Computed values

Q: What does r2SCAN ΔSCF on r2SCAN+rVV10 geometries give for a surface Ru atom (bonded to 6 Al and 4 Ru, and to F of the adsorbate; 0.1 Å above the adsorbate-free surface's top heavy atom; one of 3 alike) beside reacted WF6 (split into F4W (on Al and Ru) and 2 × F (on Al and Ru)) on bare RuAl(110) (coverage 1.00 per nm²) (remark: its lab check passed, but had no case like this; other products may be lower)?
A: The Ru 3d5/2 relative binding energy (substrate line set to zero) is -0.04 eV, the initial-state contribution to the substrate-referenced ruthenium 3d5/2 binding-energy shift is 0.07 eV and the Ru 3d5/2 core-level shift from the substrate line (final-state part only) is -0.11 eV.